We ran LDA on Al3YN4 (R-3m, #166) and found that its theoretical minimum direct energy gap is 1.443 eV.
When ordered In0.4Ga0.6P (C2, #5) (at the lattice parameters of In2Ga3As5) is calculated with SevenNet-l3i5 (machine-learned potential), the polycrystalline shear modulus in the Voigt-Reuss-Hill approximation is 38.80 GPa, the Young's modulus (Voigt–Reuss–Hill average) is 86.79 GPa, the isotropic Poisson ratio (VRH) is 0.119, the vL (polycrystal) is 4.867 km s⁻¹, the polycrystalline transverse sound velocity is 3.201 km s⁻¹ and the θD from elastic constants is 352.1 K.
When ReMoTe4 (P-6m2, #187) is calculated with WC, the magnetization M is 0.05 μB per atom.
When K6CSe (R-3m, #166) is calculated with PBEsol, the N(E) within ~0.2 eV of EF is 0.779 states/eV per atom.
We ran PET-OMat-S (machine-learned potential) on ordered PdGe0.5Si0.5 (P21, #4) and found that its incompressibility is 77 GPa.
When ordered AlP0.2As0.8 (R3m, #160) is calculated with revTPSS, the ΔEf is -0.48 eV per atom.
We ran PBE on AgSc2NaO4 (C2/m, #12) and found that its conduction-band effective mass is 0.48 m0.
When Au5Sb (R32) is calculated with vdW-DF2, the volume is 21.8 Å3/atom.